Compound, Theory, Isochoric thermal pressure coefficient γV at room temperature calculated with PBEsol [MPa/K]
pyrochlore-type lanthanum zirconate, PBEsol, 5.11